First-principles data

crystal  symmetry  case  method  result
Sn₄ZnRh₂  R-3m  substitutional Cu on the Zn site (Cu(Zn)), 1 in 4  PET-OMat-S (machine-learned potential)  energy of substitution 0.37 eV
Co₅MnV₂Ta₄  Amm2  -  r2SCAN meta-GGA  avg. distance from Co to its 12 NNs 2.618 Å